First-principles data

| Compound | System | Theory | Remark | C_Q(⁶⁷Zn) [MHz] |
|---|---|---|---|---|
| amorphous InGaZnO4 | Zn atom (bonded to 4 O at 1.92 to 2.15 Å), defect-free, quenched sample 1 | r2SCAN with semicore states | such values missed their lab check; a learned potential made the glass; the sign means little, as η is near 1 | 27.6 |